DFT results

1. tetragonal Sc2InS4 (space group I41/amd), neutral S vacancy (V_S), 28 atoms/cell: DFT-PBEsol density of states N(E) averaged over approximately E_F ± 0.4 eV 0.377 states/eV per atom
2. tetragonal VGeO4 (space group I41md): TM hole effective mass (harmonic mean over directions) 3.791 mₑ, highest spin moment of any atom 0.975 Bohr magnetons
3. orthorhombic Ti2VO4 (space group Fdd2), (100) surface plane, t_film = 11.8 Å: DFT-PBEsol nearest-neighbor distance averaged over all atoms 1.959 Å, slab thickness d between the centres of the outermost atoms 10.93 Å, minimum nearest-neighbour distance 1.861 Å
4. trigonal ordered MoSSe0.5Te0.5 (space group P3m1), neutral antisite Te on the S sublattice (Te_S) (site 2 of 2), 24 atoms/cell: r2SCAN+D3(BJ) average nearest-neighbor outward relaxation at the defect site 0.079 Å, largest displacement of a host atom 0.084 Å